Calculated properties

AgMgBeAlTe4 in I-4, bands: hse06, direction: fastest, kelvin: 300, field: 100, length: 50 | ensemble Monte Carlo (on r2SCAN's valleys corrected by HSE06) | electron mobility along the field by Monte Carlo: 310 cm²/(V s)